DFT results

## InNiLa (#189), r2SCAN-relaxed structure
DFT (r2SCAN) results
mean Fermi velocity: 3.44 ×10⁵ m/s